Computed values

- RbLuO2(11-20) [P63/mmc], film thickness 5.1 Å: DFT (r2SCAN) valence band maximum below the vacuum level 2.96 eV